First-principles data

## Si(CN2)2 (Pn-3m)
HSE06 results
total magnetic moment per atom: 0.0 μB/atom

## Pb31Se32S (C2/m)
HSEsol results
total magnetic moment per atom: 0.0 μB/atom

## Li5Nb4SbF30 (P3)
r2SCAN+rVV10 results
total magnetic moment per atom: 0.0 μB/atom

## Os3Ti2Ge (P-3m1, trigonal)
r²SCAN results
total magnetic moment per atom: 0.0 μB/atom

## WMnAcNaO6 (Pc, monoclinic)
r²SCAN results
total magnetic moment per atom: 0.0 μB/atom

## PdCo4Y8Si4H3I7 (Cm, monoclinic)
r²SCAN results
remark: the magnetic order is undecided
total magnetic moment per atom: 0.1 μB/atom

## HoNaO2 (R-3m, rhombohedral)
r²SCAN results
remark: 4f moments left out
total magnetic moment per atom: 0.0 μB/atom

## KC2As (Cmcm)
r²SCAN results
total magnetic moment per atom: 0.0 μB/atom

## Ag2KSbS4 (I-42m, tetragonal)
r2SCAN+rVV10 results
total magnetic moment per atom: 0.0 μB/atom

## ThCr2Si2-type Ir2LuSi2
r²SCAN results
total magnetic moment per atom: 0.0 μB/atom

## Sc8Rb3S12 (C2/m, monoclinic)
r2SCAN+rVV10 results
total magnetic moment per atom: 0.0 μB/atom

## Cs4In3AlSi2P8 (P222)
r2SCAN+rVV10 results
total magnetic moment per atom: 0.0 μB/atom